formula & case & theory & remark & reaction barrier measured from the adsorbed reactant [eV] \\
\hline
reaction Rh(hfac)(CO)$_2$* → Rh(hfac)(CO)* + CO* on Rh(111) precovered with 10.2 Si per nm² & 1.57 nm² cell, hfac: hexafluoroacetylacetonate & r²SCAN+rVV10//rev-vdW-DF2 & the same calculation in rev-vdW-DF2 missed its lab check on clean surfaces' barriers; the surface itself rearranges; the barrier may be too high, as the path starts above the reactants' lowest state; the slab's lower magnetic state isn't used & 1.42 \\